DFT results

Boltzmann equation in PET-MAD, on a structure that the potential relaxed and DFT didn't run on marcasite-type RuTe2 [Pnnm], temperature: 300 finished: MLIP-BTE ⟨κ_lat⟩ at 300 K = 19.26 W m-1 K-1, lattice thermal conductivity along the most conductive direction at 300 K from the Boltzmann transport equation with a machine-learned potential = 21.86 W m-1 K-1, smallest eigenvalue of κ_lat (ML potential, phonon BTE, T = 300 K) = 17.81 W m-1 K-1, anisotropy factor κ_lat(max)/κ_lat(min) at T = 300 K from the BTE with MLIP force constants = 1.23, Tr(κL)/3 of the isotope-pure crystal at 300 K from the phonon Boltzmann equation with an ML interatomic potential = 21.51 W m-1 K-1, MLIP-predicted mean relative line width of the phonon modes at 300 K from the Peierls-Boltzmann equation = 0.3 %
DFT (r2SCAN) run on LaBi2Te2I5 [Pm] finished: magnetization M = 0.00 μ_B/atom
DFT (r2SCAN) run on CuScTeS [P21/m] finished: volume per atom = 23.6 Å3/atom
DFT (r2SCAN) run on PbBrCl3 [P2_1/m] finished: ion-clamped dielectric constant (r²SCAN) = 4.30
r2SCAN+rVV10 run on β-InSe [P6_3/mmc] finished: density = 5.44 g cm⁻³, E_hull (compound itself excluded from the hull) = -41 meV per atom, atomisation energy per atom = 3.33 eV/atom; vs measured: density = 5.55 g/cm³ (hexagonal)
r2SCAN+rVV10 run on BaThN2 [P6_3/mmc] finished: magnetization M = 0.00 μ_B/atom
r2SCAN+rVV10 run on V2OBr4 [C2/m] finished: density = 4.47 g cm⁻³, E_hull (compound itself excluded from the hull) = -26 meV per atom, atomisation energy per atom = 4.22 eV/atom
r2SCAN+rVV10, averaged at 300 K run on LiMnSb [F-43m] finished: ⟨mh*⟩ = 1.27 m_0
r2SCAN+rVV10 run on CaIr2Ge2 [I4/mmm] finished: solar absorptance of a flat surface = 51 %, ratio of the second-largest to the largest principal plasma energy = 0.74, volume-normalized absorption cross-section of a small spherical particle in water, averaged over λ = 400–700 nm = 16.8 μm² per μm³
hybrid DFT (HSE06) run on Rb2GeS3 [C2/m] finished: computed direct band gap = 3.39 eV
r2SCAN+rVV10 run on CaI2 [P-3m1] finished: hole effective mass in the heaviest direction = 1.97 m_0, energy separation to the next band at the valence band maximum = 0.24 eV, minimum interband spacing to the next-higher band over near-edge electron states = 1.61 eV, minimum splitting between the top two valence bands near the VBM = 0.18 eV, average in-plane me* = 0.56 m_0
DFT (r2SCAN) run on NaAlMoO4F2 [P21/c] finished: density = 3.54 g cm⁻³, E_hull (compound itself excluded from the hull) = 32 meV per atom, atomisation energy per atom = 5.38 eV/atom
DFT (r2SCAN) run on ZrGe2O6 [C2] finished: computed E_gap = 4.86 eV
DFT (r2SCAN) run on SrPtP [P6_3/mmc] finished: magnetization M = 0.00 μ_B/atom
DFT (r2SCAN) run on SrCaN [P-3m1] finished: heat of formation = -0.77 eV/atom
r2SCAN, of the electrons alone, at long wavelengths run on Ra2BaF6 [P-3m1] finished: RI = 1.512, birefringence Δn = 0.000
DFT (r2SCAN) run on Na5YW4O16 [I41/a] finished: heat of formation = -2.50 eV/atom
r2SCAN+rVV10 run on Ba3B2C4N4 [C2/m] finished: computed E_gap = 1.33 eV
DFT (r2SCAN) run on Al2BP3O12 [P1] finished: volume per atom = 13.2 Å3/atom
DD-r2SCANH with spin-orbit coupling run on tetragonal CsAuCl3 perovskite finished: bandgap difference (lowest direct − fundamental, DD-r2SCANH) = 0.04 eV
r2SCAN, of the electrons alone, at long wavelengths run on Sr2NdTaO6 [P2_1/c] finished: RI = 2.028, birefringence Δn = 0.016
DFT (PBEsol) run on CaScPt2 [Fm-3m] finished: heat of formation = -0.96 eV/atom
r2SCAN+rVV10 run on BaPtHgIn2 [I4mm] finished: heat of formation = -0.64 eV/atom
DFT (r2SCAN) run on TiMo2AlC2 [P63/mmc] finished: density = 6.67 g cm⁻³, E_hull (compound itself excluded from the hull) = 5 meV per atom, atomisation energy per atom = 6.31 eV/atom, D(EF) = 0.48 per eV per atom